DFT results

According to hybrid DFT (HSE06), a Zr–vacancy defect pair (Zr_La–V_O) in A-lanthanum(III) oxide (charge 0, spin 1/2, on the O site with 4 La at a mean 2.39 Å, about Cs symmetry, nucleus: La with 7 O at 2.37 to 2.77 Å, 5.04 Å from the atom with the most spin) (remark: hardly checked against measurements for such a metal; this charge is never the stable one; the orbital term is left out, and may be large; the isotropic part lacks core polarization) has an A_iso(¹³⁹La) of -8.35 MHz and a b(¹³⁹La) (A∥ = a_iso + 2b) of 1.88 MHz.